Simulation summary

Formula & Case & Theory & Remark & Mean O 1s ΔBE (initial state, same atoms, defective minus defect-free) [eV] \\
\hline
amorphous InGaZnO4 of low density (4.75 g/cm³) & 9 O atoms (those within 4 Å of the defect) at an O vacancy holding one H (charge -1; as H on metal; the missing O was bonded to 2 In and 1 Ga; nearest metals Ga at 1.9 Å, In at 2.0 Å, In at 3.1 Å, Zn at 3.1 Å and In at 3.8 Å) & r2SCAN meta-GGA & not checked against measurements; a learned potential made the glass; it may ionize in a larger cell; metals trap two of the electrons, and in HSE06 such forms are almost never as stable as charge +1; without the cell's charged background, about 0.2 eV higher per unit of positive charge & 0.00 \\